Simulation summary

InGaS2Se (Cmc21) by SevenNet-0+D3(BJ) (machine-learned potential) -> volume 23 Å³/atom
BaV2O6 (barium metavanadate) (#12) by DD-r2SCANH+SOC -> calculated smallest direct gap 5.921 eV
CdIn4Sb4S (#160) by BLYP (remark: doubtful: it includes the strain energy of another functional's geometry) -> energy of formation -0.3 eV/atom
scandium indium gallium nitride (ScIn3GaN5) (#160), ε_biax = -1.5% in the (0001) plane by r²SCAN -> lowest optical phonon at the zone centre (negative if imaginary) 49.52 cm⁻¹
intermetallic HfIr2Cu (#139), fixed TaIr2Cu cell by TM -> density of states within about 0.2 eV of the Fermi level 0.718 states/eV per atom, mean Fermi velocity 3.927 10⁵ m/s
Ge2Se (#11) by rVV10 -> density of states within about 0.4 eV of the Fermi level 0.124 states/eV per atom, highest zone-centre vibration of the computed cell 275.8 cm⁻¹
rubidium cadmium zinc phosphide (Rb2CdZnP2) (#187) by r²SCAN -> energy of formation -0.5 eV/atom
intermetallic MnFe7 (#225) by PBEsol (remark: doubtful) -> density of states within about 0.2 eV of the Fermi level 1.148 states/eV per atom, spin polarisation near the Fermi level -24.95 %, shear modulus (Hill average) 139.0 GPa, Young's modulus (Hill average) 347.9 GPa, elastic constant C11 321.8 GPa, elastic constant C12 188.7 GPa
intermetallic ZnAu2Sn (#6) by rMS-RPBEl -> density of states within about 0.2 eV of the Fermi level 0.313 states/eV per atom, mean Fermi velocity 9.073 10⁵ m/s
rubidium thallium indium bromide (Rb2TlInBr4) (#10), fixed K2TlInBr4 cell by HISS+SOC -> calculated band gap 3.5 eV
intermetallic SrZn2Ga3 (#191) by PET-OMat-S (machine-learned potential) -> volume 20 Å³/atom
MgY2Ag (Fm-3m) by LDA -> energy of formation -0.2 eV/atom